Relaxed structures from a DFT study of the reaction O-H* + ZnEt2 → O-ZnEt* + C2H6 (first ligand exchange) on TiN(111), with a full layer of O in the places of the next N, and H on one O in three

They can include metastable forms and reference structures, such as a clean host or a free molecule. Learned potentials proposed many of the starting structures, and made any amorphous part.

A slab (C4H14N36O24Ti48Zn), relaxed in r2SCAN+rVV10 with the first 48 atoms held:
127
Lattice="10.3475 0 0 -5.1737 8.9612 0 0 0 27.5" pbc="T T F"
O 1.725 0 6
O 6.898 0 6
O -0.862 1.494 6
O 4.311 1.494 6
O 1.725 2.987 6
O 6.898 2.987 6
O -0.862 4.481 6
O 4.311 4.481 6
O -3.449 5.974 6
O 1.725 5.974 6
O -0.862 7.468 6
O 4.312 7.468 6
Ti 3.449 0 6.95
Ti 8.623 0 6.95
Ti 0.862 1.494 6.95
Ti 6.036 1.494 6.95
Ti -1.725 2.987 6.95
Ti 3.449 2.987 6.95
Ti 0.862 4.481 6.95
Ti 6.036 4.481 6.95
Ti -1.725 5.974 6.95
Ti 3.449 5.974 6.95
Ti -4.311 7.468 6.95
Ti 0.862 7.468 6.95
N 0 0 8.169
N 5.174 0 8.169
N 2.587 1.494 8.169
N 7.761 1.494 8.169
N 0 2.987 8.169
N 5.174 2.987 8.169
N -2.587 4.481 8.169
N 2.587 4.481 8.169
N 0 5.974 8.169
N 5.174 5.974 8.169
N -2.587 7.468 8.169
N 2.587 7.468 8.169
Ti 1.725 0 9.389
Ti 6.898 0 9.389
Ti -0.862 1.494 9.389
Ti 4.311 1.494 9.389
Ti 1.725 2.987 9.389
Ti 6.898 2.987 9.389
Ti -0.862 4.481 9.389
Ti 4.311 4.481 9.389
Ti -3.449 5.974 9.389
Ti 1.725 5.974 9.389
Ti -0.862 7.468 9.389
Ti 4.312 7.468 9.389
N 0.861 1.497 10.613
N 6.034 1.495 10.611
N -1.72 2.986 10.612
N 3.453 2.986 10.612
N 0.859 4.477 10.612
N 6.033 4.476 10.612
N -1.729 5.977 10.612
N 3.447 5.977 10.612
N -4.307 7.468 10.613
N 0.866 7.467 10.611
N -1.728 8.957 10.611
N 3.448 8.957 10.611
Ti 10.345 -0.001 11.833
Ti 2.587 1.489 11.835
Ti 7.759 1.492 11.831
Ti 2.585 4.477 11.83
Ti 7.761 4.478 11.833
Ti -0.004 5.976 11.832
Ti 5.173 5.974 11.831
Ti -0.003 8.958 11.829
Ti 0 2.987 11.851
Ti 5.175 2.984 11.852
Ti -2.584 7.469 11.855
Ti 2.587 7.468 11.85
N -0.857 1.503 13.069
N 4.313 1.499 13.064
N 1.71 2.985 13.067
N 6.889 2.99 13.062
N -0.858 4.467 13.068
N 4.317 4.471 13.066
N -3.443 5.982 13.068
N 1.732 5.978 13.061
N -0.879 7.468 13.068
N 4.298 7.466 13.067
N -3.442 8.95 13.069
N 1.732 8.95 13.059
Ti 6.075 1.436 14.225
Ti 3.37 2.988 14.247
Ti 0.79 7.461 14.228
Ti 5.955 7.468 14.247
Ti 3.492 0.067 14.254
Ti 8.663 0.067 14.255
Ti 0.908 1.423 14.252
Ti 8.537 2.978 14.254
Ti 6.075 4.548 14.255
Ti 0.9 4.551 14.251
Ti -1.684 5.901 14.251
Ti 3.489 5.906 14.258
O 2.591 1.492 15.269
O 7.749 1.481 15.28
O 5.174 2.986 15.343
O 2.583 4.479 15.263
O 7.759 4.477 15.267
O 0 5.973 15.262
O 5.174 5.973 15.263
O 2.583 7.472 15.341
O 0.02 8.958 15.322
O 5.173 8.96 15.266
O -0.001 2.985 15.382
O -2.588 7.465 15.385
H 5.16 2.894 16.308
H 0.004 2.987 16.345
H -2.615 7.451 16.347
H 2.427 7.504 16.302
Zn 5.807 0.198 17.519
H 1.455 6.626 17.5
H 4.138 2.208 17.559
H 6.561 3.329 17.598
H 3.709 7.96 17.764
C 1.565 7.523 18.125
C 4.989 1.867 18.165
C 5.977 3.01 18.468
C 3.024 7.711 18.582
H 5.478 3.9 18.865
H 0.963 7.278 19.01
H 4.513 1.574 19.11
H 3.424 6.814 19.065
H 6.711 2.692 19.212
H 3.105 8.531 19.3

A slab (C4H14N36O24Ti48Zn), relaxed in r2SCAN+rVV10 with the first 48 atoms held:
127
Lattice="10.3475 0 0 -5.1737 8.9612 0 0 0 27.5" pbc="T T F"
O 1.725 0 6
O 6.898 0 6
O -0.862 1.494 6
O 4.311 1.494 6
O 1.725 2.987 6
O 6.898 2.987 6
O -0.862 4.481 6
O 4.311 4.481 6
O -3.449 5.974 6
O 1.725 5.974 6
O -0.862 7.468 6
O 4.312 7.468 6
Ti 3.449 0 6.95
Ti 8.623 0 6.95
Ti 0.862 1.494 6.95
Ti 6.036 1.494 6.95
Ti -1.725 2.987 6.95
Ti 3.449 2.987 6.95
Ti 0.862 4.481 6.95
Ti 6.036 4.481 6.95
Ti -1.725 5.974 6.95
Ti 3.449 5.974 6.95
Ti -4.311 7.468 6.95
Ti 0.862 7.468 6.95
N 0 0 8.169
N 5.174 0 8.169
N 2.587 1.494 8.169
N 7.761 1.494 8.169
N 0 2.987 8.169
N 5.174 2.987 8.169
N -2.587 4.481 8.169
N 2.587 4.481 8.169
N 0 5.974 8.169
N 5.174 5.974 8.169
N -2.587 7.468 8.169
N 2.587 7.468 8.169
Ti 1.725 0 9.389
Ti 6.898 0 9.389
Ti -0.862 1.494 9.389
Ti 4.311 1.494 9.389
Ti 1.725 2.987 9.389
Ti 6.898 2.987 9.389
Ti -0.862 4.481 9.389
Ti 4.311 4.481 9.389
Ti -3.449 5.974 9.389
Ti 1.725 5.974 9.389
Ti -0.862 7.468 9.389
Ti 4.312 7.468 9.389
N 0.861 1.497 10.61
N 6.033 1.497 10.612
N -1.72 2.987 10.61
N 3.453 2.986 10.613
N 0.86 4.477 10.611
N 6.032 4.477 10.61
N -1.728 5.976 10.612
N 3.447 5.977 10.612
N -4.307 7.466 10.611
N 0.865 7.467 10.611
N -1.726 8.957 10.612
N 3.446 8.958 10.609
Ti 5.175 0.002 11.834
Ti 2.583 1.491 11.832
Ti 7.755 1.494 11.827
Ti 0 2.987 11.849
Ti 2.587 4.479 11.833
Ti 7.758 4.473 11.832
Ti -0.003 5.973 11.83
Ti 5.172 5.974 11.834
Ti -2.588 7.468 11.85
Ti 5.174 8.958 11.827
Ti 5.176 2.986 11.854
Ti 2.588 7.47 11.851
N -0.855 1.501 13.054
N 4.319 1.503 13.068
N 1.712 2.987 13.066
N 6.883 2.984 13.069
N -0.855 4.472 13.062
N 4.316 4.471 13.069
N -3.444 5.985 13.067
N 1.728 5.979 13.067
N -0.877 7.467 13.066
N 4.301 7.46 13.06
N -3.443 8.947 13.068
N 1.726 8.953 13.06
Ti 8.661 0.051 14.214
Ti 0.902 1.426 14.247
Ti 3.369 2.984 14.246
Ti 8.553 2.99 14.233
Ti -1.688 5.901 14.248
Ti 0.783 7.463 14.246
Ti 3.494 0.07 14.254
Ti 6.083 1.425 14.253
Ti 0.9 4.544 14.264
Ti 6.075 4.55 14.25
Ti 3.487 5.904 14.258
Ti 5.949 7.476 14.255
O 10.331 0.01 15.279
O 2.585 1.489 15.263
O 7.789 1.49 15.324
O -0.008 2.975 15.345
O 2.586 4.476 15.264
O 7.758 4.476 15.259
O -0.005 5.974 15.262
O 5.173 5.974 15.267
O 2.587 7.471 15.343
O 0.003 8.958 15.265
O 5.173 2.985 15.384
O -2.588 7.465 15.381
H -0.105 2.839 16.309
H 5.153 2.994 16.346
H -2.581 7.461 16.344
H 2.554 7.611 16.304
H -1.18 4.433 17.357
Zn 8.505 1.115 17.459
H 1.37 8.293 17.475
H 3.532 6.822 17.825
H 0.434 2.46 17.86
C 2.214 8.582 18.115
C -0.611 2.482 18.205
C -1.112 3.93 18.324
C 2.99 7.35 18.617
H -2.114 3.965 18.76
H 6.894 0.083 18.98
H -0.46 4.536 18.961
H 2.337 6.614 19.097
H -0.52 2.062 19.216
H 3.746 7.64 19.35

A slab (C4H14N36O24Ti48Zn), relaxed in r2SCAN+rVV10 with the first 48 atoms held:
127
Lattice="10.3475 0 0 -5.1737 8.9612 0 0 0 27.5" pbc="T T F"
O 1.725 0 6
O 6.898 0 6
O -0.862 1.494 6
O 4.311 1.494 6
O 1.725 2.987 6
O 6.898 2.987 6
O -0.862 4.481 6
O 4.311 4.481 6
O -3.449 5.974 6
O 1.725 5.974 6
O -0.862 7.468 6
O 4.312 7.468 6
Ti 3.449 0 6.95
Ti 8.623 0 6.95
Ti 0.862 1.494 6.95
Ti 6.036 1.494 6.95
Ti -1.725 2.987 6.95
Ti 3.449 2.987 6.95
Ti 0.862 4.481 6.95
Ti 6.036 4.481 6.95
Ti -1.725 5.974 6.95
Ti 3.449 5.974 6.95
Ti -4.311 7.468 6.95
Ti 0.862 7.468 6.95
N 0 0 8.169
N 5.174 0 8.169
N 2.587 1.494 8.169
N 7.761 1.494 8.169
N 0 2.987 8.169
N 5.174 2.987 8.169
N -2.587 4.481 8.169
N 2.587 4.481 8.169
N 0 5.974 8.169
N 5.174 5.974 8.169
N -2.587 7.468 8.169
N 2.587 7.468 8.169
Ti 1.725 0 9.389
Ti 6.898 0 9.389
Ti -0.862 1.494 9.389
Ti 4.311 1.494 9.389
Ti 1.725 2.987 9.389
Ti 6.898 2.987 9.389
Ti -0.862 4.481 9.389
Ti 4.311 4.481 9.389
Ti -3.449 5.974 9.389
Ti 1.725 5.974 9.389
Ti -0.862 7.468 9.389
Ti 4.312 7.468 9.389
N 0.86 1.497 10.612
N 6.033 1.496 10.613
N -1.72 2.986 10.612
N 3.453 2.986 10.611
N 0.859 4.477 10.611
N 6.034 4.476 10.611
N -1.728 5.978 10.611
N 3.448 5.977 10.611
N -4.307 7.467 10.613
N 0.866 7.467 10.611
N -1.729 8.958 10.612
N 3.447 8.956 10.61
Ti 2.585 1.494 11.834
Ti 7.759 1.492 11.831
Ti 5.174 2.987 11.848
Ti -2.585 4.48 11.834
Ti 2.585 4.478 11.832
Ti -0.004 5.974 11.828
Ti 5.171 5.972 11.831
Ti 2.588 7.467 11.85
Ti -0.003 8.955 11.832
Ti 5.173 8.96 11.832
Ti 0.001 2.989 11.852
Ti -2.584 7.467 11.852
N -0.856 1.499 13.069
N 4.316 1.504 13.068
N 1.714 2.981 13.064
N 6.885 2.985 13.065
N -0.86 4.471 13.063
N 4.317 4.468 13.067
N -3.443 5.984 13.067
N 1.73 5.982 13.059
N -0.877 7.465 13.068
N 4.299 7.467 13.067
N -3.445 8.951 13.07
N 1.732 8.953 13.064
Ti 6.074 1.422 14.249
Ti 8.546 2.983 14.245
Ti 0.902 4.534 14.225
Ti 6.079 4.547 14.25
Ti -1.683 5.906 14.248
Ti 3.489 5.906 14.25
Ti 0.791 7.471 14.235
Ti 3.489 0.07 14.253
Ti 8.661 0.064 14.263
Ti 0.901 1.424 14.262
Ti 3.365 2.994 14.254
Ti 5.956 7.465 14.25
O 2.588 1.492 15.266
O 7.757 1.493 15.263
O 2.576 4.487 15.272
O 7.76 4.476 15.255
O 0.016 5.973 15.322
O 5.174 5.969 15.264
O 2.58 7.458 15.35
O -0.003 8.956 15.262
O 5.173 8.957 15.265
O 0.002 2.992 15.367
O 5.174 2.986 15.381
O -2.587 7.467 15.384
H 5.182 2.988 16.345
H -0.055 3.107 16.328
H 2.493 7.35 16.314
H -2.601 7.465 16.349
H 1.439 8.851 17.369
H -1.33 3.654 17.482
H -2.72 5.673 17.487
Zn 0.451 5.673 17.522
H 2.874 6.69 17.806
C -1.004 4.483 18.12
C 1.869 6.859 18.223
C 1.558 8.361 18.339
C -2.249 5.338 18.415
H 0.619 8.521 18.875
H 2.338 8.903 18.882
H 7.331 4.778 18.961
H -2.016 6.22 19.02
H -0.657 4.021 19.051
H 1.978 6.454 19.237

A slab (C4H14N36O24Ti48Zn), relaxed in r2SCAN+rVV10 with the first 48 atoms held:
127
Lattice="10.3475 0 0 -5.1737 8.9612 0 0 0 27.5" pbc="T T F"
O 1.725 0 6
O 6.898 0 6
O -0.862 1.494 6
O 4.312 1.494 6
O 1.725 2.987 6
O 6.898 2.987 6
O -0.862 4.481 6
O 4.312 4.481 6
O -3.449 5.974 6
O 1.725 5.974 6
O -0.862 7.468 6
O 4.312 7.468 6
Ti 3.449 0 6.95
Ti 8.623 0 6.95
Ti 0.862 1.494 6.95
Ti 6.036 1.494 6.95
Ti -1.725 2.987 6.95
Ti 3.449 2.987 6.95
Ti 0.862 4.481 6.95
Ti 6.036 4.481 6.95
Ti -1.725 5.974 6.95
Ti 3.449 5.974 6.95
Ti -4.312 7.468 6.95
Ti 0.862 7.468 6.95
N 0 0 8.17
N 5.174 0 8.17
N 2.587 1.494 8.17
N 7.761 1.494 8.17
N 0 2.987 8.17
N 5.174 2.987 8.17
N -2.587 4.481 8.17
N 2.587 4.481 8.17
N 0 5.974 8.17
N 5.174 5.974 8.17
N -2.587 7.468 8.17
N 2.587 7.468 8.17
Ti 1.725 0 9.389
Ti 6.898 0 9.389
Ti -0.862 1.494 9.389
Ti 4.312 1.494 9.389
Ti 1.725 2.987 9.389
Ti 6.898 2.987 9.389
Ti -0.862 4.481 9.389
Ti 4.312 4.481 9.389
Ti -3.449 5.974 9.389
Ti 1.725 5.974 9.389
Ti -0.862 7.468 9.389
Ti 4.312 7.468 9.389
N 0.861 1.498 10.612
N 6.035 1.496 10.613
N -1.72 2.986 10.613
N 3.454 2.986 10.611
N 0.859 4.476 10.614
N 6.034 4.477 10.611
N -1.727 5.976 10.613
N 3.447 5.978 10.612
N -4.307 7.468 10.613
N 0.866 7.466 10.612
N -1.726 8.958 10.613
N 3.446 8.957 10.611
Ti 10.345 0.002 11.833
Ti 2.585 1.494 11.834
Ti 7.763 1.493 11.834
Ti 2.587 4.478 11.83
Ti 7.759 4.475 11.835
Ti -0.002 5.975 11.833
Ti 5.174 5.974 11.831
Ti -2.586 7.468 11.849
Ti 0.002 8.96 11.835
Ti -0.003 2.986 11.855
Ti 5.176 2.985 11.852
Ti 2.587 7.469 11.852
N -0.857 1.503 13.071
N 4.312 1.503 13.064
N 1.712 2.986 13.067
N 6.888 2.985 13.065
N -0.858 4.468 13.068
N 4.316 4.47 13.065
N -3.443 5.984 13.066
N 1.729 5.983 13.066
N -0.875 7.467 13.07
N 4.3 7.464 13.063
N -3.443 8.949 13.068
N 1.729 8.949 13.066
Ti 8.66 0.055 14.238
Ti 0.902 1.42 14.25
Ti 6.064 1.429 14.234
Ti 8.543 2.983 14.25
Ti 0.901 4.548 14.246
Ti 6.073 4.547 14.246
Ti 3.495 0.07 14.255
Ti 3.369 2.986 14.255
Ti -1.687 5.898 14.251
Ti 3.488 5.905 14.254
Ti 0.781 7.465 14.256
Ti 5.954 7.467 14.251
O 5.181 0 15.276
O 2.586 1.49 15.266
O 7.752 1.481 15.32
O 2.584 4.478 15.262
O 7.757 4.478 15.266
O -0.003 5.97 15.266
O 5.174 5.973 15.263
O -5.173 8.959 15.262
O 0.001 2.986 15.385
O 5.168 2.988 15.354
O -2.589 7.465 15.381
O 2.585 7.461 15.356
H 0.031 3.004 16.347
H 5.243 3 16.322
H -2.588 7.464 16.344
H 2.637 7.523 16.324
H 6.662 3.67 17.443
H 4.025 8.332 17.427
Zn 7.39 1.21 17.568
H 5.329 2.646 18.025
C 6.415 2.827 18.099
H 2.512 7.669 18.075
C 3.183 8.544 18.096
C 3.711 8.676 19.534
H 9.585 0.55 19.625
C 6.717 3.222 19.553
H 7.778 3.439 19.695
H 6.162 4.113 19.866
H 4.24 7.777 19.866
H 2.905 8.86 20.247
H 6.461 2.421 20.25

A slab (C2H8N36O24Ti48Zn), relaxed in r2SCAN+rVV10 with the first 48 atoms held:
119
Lattice="10.3475 0 0 -5.1737 8.9612 0 0 0 27.5" pbc="T T F"
O 1.725 0 6
O 6.898 0 6
O -0.862 1.494 6
O 4.311 1.494 6
O 1.725 2.987 6
O 6.898 2.987 6
O -0.862 4.481 6
O 4.311 4.481 6
O -3.449 5.974 6
O 1.725 5.974 6
O -0.862 7.468 6
O 4.312 7.468 6
Ti 3.449 0 6.95
Ti 8.623 0 6.95
Ti 0.862 1.494 6.95
Ti 6.036 1.494 6.95
Ti -1.725 2.987 6.95
Ti 3.449 2.987 6.95
Ti 0.862 4.481 6.95
Ti 6.036 4.481 6.95
Ti -1.725 5.974 6.95
Ti 3.449 5.974 6.95
Ti -4.311 7.468 6.95
Ti 0.862 7.468 6.95
N 0 0 8.169
N 5.174 0 8.169
N 2.587 1.494 8.169
N 7.761 1.494 8.169
N 0 2.987 8.169
N 5.174 2.987 8.169
N -2.587 4.481 8.169
N 2.587 4.481 8.169
N 0 5.974 8.169
N 5.174 5.974 8.169
N -2.587 7.468 8.169
N 2.587 7.468 8.169
Ti 1.725 0 9.389
Ti 6.898 0 9.389
Ti -0.862 1.494 9.389
Ti 4.311 1.494 9.389
Ti 1.725 2.987 9.389
Ti 6.898 2.987 9.389
Ti -0.862 4.481 9.389
Ti 4.311 4.481 9.389
Ti -3.449 5.974 9.389
Ti 1.725 5.974 9.389
Ti -0.862 7.468 9.389
Ti 4.312 7.468 9.389
N 0.863 1.498 10.614
N 6.034 1.496 10.609
N -1.718 2.989 10.612
N 3.453 2.988 10.617
N 0.861 4.477 10.614
N 6.032 4.477 10.616
N -1.73 5.975 10.614
N 3.449 5.974 10.61
N -4.309 7.466 10.614
N 0.864 7.466 10.608
N -1.731 8.956 10.611
N 3.449 8.958 10.608
Ti 5.161 0.001 11.819
Ti 10.343 0.004 11.832
Ti 2.592 1.492 11.844
Ti 7.763 1.504 11.819
Ti 2.585 4.481 11.843
Ti 7.757 4.473 11.843
Ti -0.004 5.979 11.832
Ti 5.171 5.975 11.843
Ti 2.589 7.463 11.84
Ti 0.003 2.988 11.853
Ti 5.183 2.971 11.85
Ti -2.589 7.465 11.853
N 1.726 8.956 13.032
N -0.858 1.502 13.067
N 4.309 1.505 13.063
N 1.711 2.983 13.073
N 6.887 2.994 13.063
N -0.861 4.459 13.074
N 4.306 4.487 13.082
N -3.441 5.982 13.073
N 1.737 5.973 13.058
N -0.875 7.466 13.067
N 4.303 7.455 13.058
N -3.433 8.947 13.074
Ti 8.672 0.012 14.22
Ti 6.063 1.444 14.193
Ti 0.823 7.43 14.218
Ti 3.52 0.062 14.26
Ti 0.913 1.418 14.254
Ti 3.368 2.998 14.257
Ti 8.531 2.955 14.259
Ti 0.899 4.544 14.252
Ti 6.065 4.554 14.258
Ti -1.688 5.891 14.254
Ti 3.447 5.976 14.319
Ti 5.959 7.466 14.252
O 10.344 0.002 15.262
O 7.733 1.429 15.313
O 2.598 1.487 15.269
O 2.583 4.484 15.271
O 7.756 4.466 15.269
O -0.004 5.976 15.262
O 5.169 5.976 15.272
O 2.541 7.543 15.344
O 0.066 8.951 15.313
O -0.004 2.978 15.384
O 5.175 2.981 15.372
O -2.581 7.464 15.384
H 5.202 2.933 16.336
H 0.004 2.984 16.346
H -2.591 7.458 16.346
Zn 1.843 8.748 16.717
H 4.925 1.655 17.921
H 6.472 2.538 17.911
C 5.886 1.772 18.433
C 6.644 0.444 18.494
H 7.585 0.565 19.036
H 0.889 8.658 19.04
H 5.666 2.17 19.429

A slab (C2H8N36O24Ti48Zn), relaxed in r2SCAN+rVV10 with the first 48 atoms held:
119
Lattice="10.3475 0 0 -5.1737 8.9612 0 0 0 27.5" pbc="T T F"
O 1.725 0 6
O 6.898 0 6
O -0.862 1.494 6
O 4.311 1.494 6
O 1.725 2.987 6
O 6.898 2.987 6
O -0.862 4.481 6
O 4.311 4.481 6
O -3.449 5.974 6
O 1.725 5.974 6
O -0.862 7.468 6
O 4.312 7.468 6
Ti 3.449 0 6.95
Ti 8.623 0 6.95
Ti 0.862 1.494 6.95
Ti 6.036 1.494 6.95
Ti -1.725 2.987 6.95
Ti 3.449 2.987 6.95
Ti 0.862 4.481 6.95
Ti 6.036 4.481 6.95
Ti -1.725 5.974 6.95
Ti 3.449 5.974 6.95
Ti -4.311 7.468 6.95
Ti 0.862 7.468 6.95
N 0 0 8.169
N 5.174 0 8.169
N 2.587 1.494 8.169
N 7.761 1.494 8.169
N 0 2.987 8.169
N 5.174 2.987 8.169
N -2.587 4.481 8.169
N 2.587 4.481 8.169
N 0 5.974 8.169
N 5.174 5.974 8.169
N -2.587 7.468 8.169
N 2.587 7.468 8.169
Ti 1.725 0 9.389
Ti 6.898 0 9.389
Ti -0.862 1.494 9.389
Ti 4.311 1.494 9.389
Ti 1.725 2.987 9.389
Ti 6.898 2.987 9.389
Ti -0.862 4.481 9.389
Ti 4.311 4.481 9.389
Ti -3.449 5.974 9.389
Ti 1.725 5.974 9.389
Ti -0.862 7.468 9.389
Ti 4.312 7.468 9.389
N 0.864 1.498 10.614
N 6.034 1.495 10.609
N -1.717 2.989 10.611
N 3.452 2.988 10.617
N 0.862 4.477 10.614
N 6.031 4.477 10.616
N -1.73 5.975 10.614
N 3.449 5.974 10.61
N -4.309 7.466 10.614
N 0.864 7.466 10.608
N -1.732 8.956 10.612
N 3.449 8.958 10.608
Ti 5.16 0.001 11.819
Ti 10.343 0.003 11.832
Ti 2.594 1.492 11.847
Ti 7.763 1.505 11.817
Ti 5.183 2.969 11.849
Ti 2.585 4.48 11.843
Ti 7.757 4.474 11.843
Ti -0.005 5.979 11.832
Ti 5.171 5.975 11.844
Ti 2.589 7.463 11.84
Ti 0.004 2.988 11.852
Ti -2.589 7.465 11.854
N 1.726 8.956 13.031
N -0.858 1.501 13.067
N 4.309 1.505 13.064
N 1.71 2.982 13.074
N 6.887 2.995 13.061
N -0.86 4.459 13.073
N 4.306 4.487 13.082
N -3.441 5.983 13.073
N 1.737 5.971 13.058
N -0.874 7.467 13.068
N 4.303 7.455 13.059
N -3.432 8.947 13.075
Ti 8.672 0.009 14.223
Ti 6.062 1.447 14.187
Ti 0.827 7.426 14.22
Ti 3.521 0.06 14.262
Ti 0.914 1.419 14.257
Ti 3.368 2.998 14.255
Ti 8.532 2.956 14.257
Ti 0.899 4.542 14.255
Ti 6.065 4.554 14.255
Ti -1.688 5.891 14.255
Ti 3.444 5.981 14.324
Ti 5.96 7.466 14.252
O 10.344 0.002 15.262
O 7.733 1.433 15.301
O 2.599 1.488 15.269
O 2.584 4.484 15.272
O 7.756 4.466 15.268
O -0.004 5.976 15.262
O 5.168 5.975 15.272
O 2.536 7.543 15.336
O 0.08 8.95 15.326
O -0.008 2.977 15.386
O 5.177 2.981 15.38
O -2.581 7.464 15.385
H -0.02 2.974 16.349
H 5.18 2.971 16.343
H -2.592 7.456 16.348
Zn 1.789 8.803 16.699
H 7.832 2.459 17.956
H 9.055 1.28 18.403
C 7.017 0.507 18.515
C 8.048 1.634 18.64
H 6.019 0.865 18.787
H 2.078 8.654 19.204
H 8.079 2.047 19.654

A slab (C2H8N36O24Ti48Zn), relaxed in r2SCAN+rVV10 with the first 48 atoms held:
119
Lattice="10.3475 0 0 -5.1737 8.9612 0 0 0 27.5" pbc="T T F"
O 1.725 0 6
O 6.898 0 6
O -0.862 1.494 6
O 4.311 1.494 6
O 1.725 2.987 6
O 6.898 2.987 6
O -0.862 4.481 6
O 4.311 4.481 6
O -3.449 5.974 6
O 1.725 5.974 6
O -0.862 7.468 6
O 4.312 7.468 6
Ti 3.449 0 6.95
Ti 8.623 0 6.95
Ti 0.862 1.494 6.95
Ti 6.036 1.494 6.95
Ti -1.725 2.987 6.95
Ti 3.449 2.987 6.95
Ti 0.862 4.481 6.95
Ti 6.036 4.481 6.95
Ti -1.725 5.974 6.95
Ti 3.449 5.974 6.95
Ti -4.311 7.468 6.95
Ti 0.862 7.468 6.95
N 0 0 8.169
N 5.174 0 8.169
N 2.587 1.494 8.169
N 7.761 1.494 8.169
N 0 2.987 8.169
N 5.174 2.987 8.169
N -2.587 4.481 8.169
N 2.587 4.481 8.169
N 0 5.974 8.169
N 5.174 5.974 8.169
N -2.587 7.468 8.169
N 2.587 7.468 8.169
Ti 1.725 0 9.389
Ti 6.898 0 9.389
Ti -0.862 1.494 9.389
Ti 4.311 1.494 9.389
Ti 1.725 2.987 9.389
Ti 6.898 2.987 9.389
Ti -0.862 4.481 9.389
Ti 4.311 4.481 9.389
Ti -3.449 5.974 9.389
Ti 1.725 5.974 9.389
Ti -0.862 7.468 9.389
Ti 4.312 7.468 9.389
N 0.861 1.501 10.612
N 6.034 1.495 10.614
N -1.721 2.99 10.613
N 3.452 2.982 10.615
N 0.86 4.478 10.614
N 6.035 4.471 10.611
N -1.725 5.978 10.616
N 3.446 5.974 10.608
N -4.31 7.468 10.609
N 0.862 7.468 10.61
N -1.725 8.957 10.616
N 3.447 8.959 10.608
Ti 0.009 0.009 11.818
Ti 5.175 -0.001 11.844
Ti 2.581 1.485 11.847
Ti 7.767 1.492 11.833
Ti -2.59 4.485 11.843
Ti 2.594 4.48 11.832
Ti 0.001 5.973 11.842
Ti 5.181 5.963 11.817
Ti -2.607 7.469 11.848
Ti 2.581 7.466 11.839
Ti -0.001 2.989 11.854
Ti 5.173 2.982 11.852
N 4.307 7.466 13.03
N -0.857 1.501 13.069
N 4.314 1.506 13.074
N 1.704 2.976 13.076
N 6.878 2.994 13.073
N -0.858 4.465 13.073
N 4.315 4.471 13.068
N -3.436 5.977 13.059
N 1.718 5.984 13.059
N -0.854 7.467 13.081
N 1.715 8.949 13.056
N -3.437 8.955 13.063
Ti 8.6 0.046 14.219
Ti 3.433 5.926 14.229
Ti 5.985 7.464 14.183
Ti 3.499 0.061 14.256
Ti 0.879 1.398 14.261
Ti 6.071 1.427 14.255
Ti 3.359 2.976 14.258
Ti 8.532 2.993 14.255
Ti 0.898 4.545 14.254
Ti 6.054 4.572 14.258
Ti -1.674 5.909 14.253
Ti 0.876 7.467 14.324
O 2.576 1.481 15.27
O 7.764 1.493 15.262
O 2.59 4.478 15.263
O 7.75 4.488 15.267
O 0.003 5.974 15.271
O 5.138 6.025 15.301
O 2.677 7.472 15.33
O 5.121 8.888 15.335
O 0.004 8.957 15.272
O -0.007 2.98 15.385
O 5.168 2.995 15.386
O -2.593 7.464 15.379
H -0.007 2.989 16.348
H 5.171 3.007 16.35
H -2.6 7.459 16.342
Zn 4.19 7.527 16.691
H 5.791 5.297 17.994
H 4.091 4.92 18.239
C 4.569 7.03 18.525
C 4.915 5.54 18.603
H 5.393 7.639 18.906
H 3.701 7.258 19.149
H 5.132 5.226 19.629
